DFT results

## Ag₃Cu₂La (space group P6/mmm), lattice fixed to that of LaPt₂Ag₃
DFT-PBEsol results
electrical resistivity at 300 K: 24.9 μΩ-cm